First-principles data

Formula & Space group & Case & Functional & Remark & Result & experimental value \\
\hline
SnSiO$_{4}$ & P2 & - & PBE & doubtful & hole effective mass (harmonic mean over directions) 5.091 m_e & - \\
ZnSnO$_{2}$ & P4mm & - & LDA & - & computed VBM–CBM gap 1.41 eV & - \\
2H-WS$_{2}$ & P6$_{3}$/mmc & - & LDA+SOC & - & computed VBM–CBM gap 0.87 eV & band gap = 1.4 eV (bulk, indirect) \\
RhCo & P$\bar{6}$m2 & - & rSCAN & - & density of states within about 0.2 eV of the Fermi energy 0.821 states/eV per atom; mean magnitude of the group velocity on the Fermi surface 4.476 10⁵ m/s; spin polarization P close to the Fermi level -48.88 %; largest local spin magnetic moment μ$_{spin}$ 2.167 Bohr magnetons & - \\
WMo2C3 & P-6m2 & at 9 GPa & PBEsol & - & volume strain ε$_{V}$ -2.217 % & - \\
Mo$_{2}$CoNi & Pmmm & - & PBEsol & - & V/N 12.6 Å³/atom & - \\
Ni$_{2}$GaO$_{4}$ & Fd$\bar{3}$m & - & PBE+U & - & V/N 10.3 Å³/atom & - \\
LaAgLi & P$\bar{6}$m2 & - & PBE & - & V/N 24.9 Å³/atom & - \\